Computed values

Formula; Symmetry; Case; Method; Remark; Result
Sr3YZn4; P4/mmm; (110) surface, 7.9 Å film; HISS; doubtful: it includes the strain energy of another functional's geometry; surface energy γ 0.68 J/m2
Mg-La-Sn compound MgLa₉Sn₂; P4/mmm, No. 123; neutral Mg on the Sn site (MgSn), 24-atom cell, chemical potentials of the pure elements; PET-OMat-S (machine-learned potential); -; E_f 1.82 eV
Ag2CdGeSe3Te; Cm; (010) surface, 12.6 Å film; HSE06 hybrid DFT; -; calculated E_g^dir 1.626 eV
In₂Al₅Sb₇ (indium aluminum antimonide); I4̄m2, No. 119; neutral Al vacancy (VAl) (site 3 of 3), 28-atom cell, chemical potentials of the pure elements; SOGGA; -; E_f 2.14 eV
Hf₃Zr₂CN₄ (110) surface; I4mm, No. 107; d_slab = 9.1 Å; r2SCAN meta-GGA; -; surface energy γ 1.59 J/m2
Ga5Al3P5As3; Pm; S substituting for P (site 5 of 5), 1 in 10; DFT-LDA; doubtful: it includes the strain energy of another functional's geometry; substitution energy E_sub 0.02 eV
L11 PdAg; R-3m; neutral Ag-on-Pd antisite, 32-atom cell; r2SCAN meta-GGA; -; average DOS within approximately ±0.4 eV of the Fermi level 0.417 states/eV per atom
MgCd2S2Se; Imm2; (100) surface, 4.1 Å film; PBEsol+D3; doubtful: it includes the strain energy of another functional's geometry; surface energy γ 0.61 J/m2
SrNi₄O₈ (strontium nickel oxide); R3̄m, No. 166; Sb atom occupying a Ni lattice site (SbNi) (site 1 of 2), 1 out of 8; r2SCAN meta-GGA; -; "average DOS within approximately ±0.4 eV of the Fermi level 0.180 states/eV per atom; spin polarization P close to the Fermi level 30.54 %; total spin moment per cell 4.996 μB; maximum atom-resolved spin moment 1.688 μB"
CaPb2O2Cl2; -; neutral O vacancy in a sheet, 35-atom cell; DFT-LDA; -; VBM depth below vacuum 5.08 eV
MgCuP; P63mc; (11-20) surface, 3.9 Å film; DFT-LDA; -; VBM depth below vacuum 4.53 eV
Ti-Ir-Rh compound TiIrRh; P2/c, No. 13; -; GGA-PBEsol; -; average DOS within approximately ±0.4 eV of the Fermi level 0.688 states/eV per atom